DFT results

crystal & symmetry & system & functional & result \\
\hline
Heusler MnFe2Si & - & +1.5% uniaxial strain along [001], other dimensions held & PBEsol+DMFT & maximum long-time d-shell magnetic moment in the paramagnetic phase 2.692 μB; instantaneous d-shell moment (maximum over sites) 3.032 μB \\
Mg3Cd2HgS6 & P3m1 & - & B3LYP & computed band gap E_g 2.41 eV \\